Hf2N2S [P-3m1]; a fit to the RPA's screening (on r²SCAN's bands); screening wavenumber: 1.45 Å⁻¹
rhombohedral Li₂EuBe₂Ge₂ [R3̄m]; r²SCAN+rVV10, Reuss's bound at 300 K; r2SCAN Reuss-averaged bulk modulus at 300 K: 50.2 GPa
monoclinic Li₂Au₂P₂S₆ [C2/m]; optB86b-vdW; net magnetization: 0.00 μB per atom
orthorhombic Li₂VH₄ [Pbam]; r²SCAN; largest atomic magnetic moment: 1.65 Bohr magnetons; saturation magnetic polarisation Js: 0.00 T; min(E_non-FM) − EFM: -333 meV per magnetic atom
monoclinic Hf₅Sn₂S₁₂ [C2/m]; the learned potential PET-MAD, at its own relaxed structure and not DFT's; volume after relaxation with a machine-learning potential only: 25.27 Å3/atom; formation energy of the structure optimised solely with a machine-learnt potential: -1.514 eV/atom; energy above the convex hull after relaxation with a machine-learned potential alone: 18 meV/atom
InGaO3 [P63/mmc]; GGA-PBE; ΔHf: -1.69 eV/atom
monoclinic Li₆NiN₃ [P2]; r²SCAN; volume: 11.6 Å3/atom
hexagonal GdGaAl [P6₃/mmc]; r²SCAN; density: 6.43 g/cm^3; energy relative to the most stable decomposition products: 31 meV/atom; energy of cohesion: 4.11 eV/atom; DOS at EF: 0.41 per eV per atom